Simulation summary

We ran PBEsol+DMFT at 600 K, paramagnetic on VSnO$_{4}$ in Cmmm and found that its maximum instantaneous local moment along a single axis (DMFT) is 1.53 Bohr magnetons, its maximum single-axis long-lived local moment of the paramagnetic phase from DMFT is 1.01 Bohr magnetons and its paramagnetic DFT+DMFT gap is 0.66 eV.
When Cr$_{5}$AgS$_{8}$ in Cm is calculated with r²SCAN, the bulk modulus B is 51 GPa.
We ran r2SCAN+rVV10 on alpha-strontium cyanamide and found that its modulus of rigidity (G) is 16 GPa and its E is 44 GPa.
When CsCaPO$_{4}$ (cesium calcium phosphate) in P2$_{1}$/m is calculated with r²SCAN, the magnetic moment per atom is 0.00 μ_B/atom.
We ran HSE06 on MgV2O5 in Cmcm and found that its volume is 12.6 A^3/atom.
We ran diffusion Monte Carlo on cohesion (with LDA's fixed nodes, against r2SCAN) on Ca$_{4}$PI$_{5}$ in C2/m and found that its cohesive energy correction ΔE$_{coh}$ from diffusion quantum Monte Carlo is -0.05 eV atom⁻¹.
When half-Heusler PbPdZr is calculated with HSE06, the theoretical electronic band gap is 0.52 eV.
We ran the RPA on the bulk modulus (on r2SCAN's orbitals) on Al$_{4}$Hf$_{2}$C$_{5}$ in R$\bar{3}$m and found that its RPA bulk modulus is 194 GPa.